Calculated properties

PbCdSn2Se4 [C2/m] by M06-2X => calculated band-gap energy 2.7 eV